Formula, Space group, Theory, Result
MnBiLi2S4, "P2/m, no. 10", r2SCAN, DOS(EF) (with SOC) 0.35 per eV per atom
ordered Hf0.2Zr0.8, "Imma, no. 74", r2SCAN, DOS(EF) (with SOC) 1.05 per eV per atom; cohesive energy Ec including the spin-orbit interaction 5.64 eV atom⁻¹
RhCoTa4, "P4/mcc, no. 124", r2SCAN, DOS(EF) (with SOC) 0.71 per eV per atom; cohesive energy Ec including the spin-orbit interaction 6.92 eV atom⁻¹
Bi2Zr2Ba, "I4/mmm, no. 139", r²SCAN+rVV10, DOS(EF) (with SOC) 0.61 per eV per atom
L12 ZnPt3, -, r2SCAN, DOS(EF) (with SOC) 0.99 per eV per atom; cohesive energy Ec including the spin-orbit interaction 4.57 eV atom⁻¹
HoHg3, P63/mmc, r2SCAN, DOS(EF) (with SOC) 0.48 per eV per atom
InPtRh2, "I-4m2, no. 119", r2SCAN, DOS(EF) (with SOC) 0.77 per eV per atom
Hg4MnSe5, I-4, r²SCAN+rVV10, DOS(EF) (with SOC) 0.00 per eV per atom
PdIrLa2P2O2, "P-4m2, no. 115", r2SCAN, DOS(EF) (with SOC) 0.41 per eV per atom
ZrLaSb, "I4/mmm, no. 139", r²SCAN+rVV10, DOS(EF) (with SOC) 0.76 per eV per atom
Pd15AlSn4, P4/mmm, r2SCAN, DOS(EF) (with SOC) 0.49 per eV per atom
CaAuGa5, P4/mmm, r2SCAN, DOS(EF) (with SOC) 0.36 per eV per atom
Sc6Ir5In, Immm, r2SCAN, DOS(EF) (with SOC) 0.19 per eV per atom
TaBaS3, "Pm-3m, no. 221", r2SCAN, DOS(EF) (with SOC) 0.25 per eV per atom
Ga2PtIrCa, "P4/nmm, no. 129", r2SCAN, DOS(EF) (with SOC) 0.37 per eV per atom
VAuBaTe3, "P2_1/m, no. 11", r²SCAN+rVV10, DOS(EF) (with SOC) 0.38 per eV per atom
Sn5GeTe7, "C2/m, no. 12", r²SCAN+rVV10, DOS(EF) (with SOC) 0.44 per eV per atom
SmPt4In, F-43m, r2SCAN, DOS(EF) (with SOC) 0.51 per eV per atom
Sn4AuRh3La2, "P-4m2, no. 115", r2SCAN, DOS(EF) (with SOC) 0.66 per eV per atom
RhNiLaSbP, "P4/nmm, no. 129", r2SCAN, DOS(EF) (with SOC) 0.44 per eV per atom
Mn3Ta2Si, "P6_3/mmc, no. 194", r2SCAN, DOS(EF) (with SOC) 0.74 per eV per atom; cohesive energy Ec including the spin-orbit interaction 5.25 eV atom⁻¹
GaIr4Sr2Ge3, "P-4m2, no. 115", r2SCAN, DOS(EF) (with SOC) 0.41 per eV per atom
FeZr5Sb2, "I4/mcm, no. 140", r2SCAN, DOS(EF) (with SOC) 0.80 per eV per atom
Sn2Au2Sr, "I4/mmm, no. 139", r2SCAN, DOS(EF) (with SOC) 0.34 per eV per atom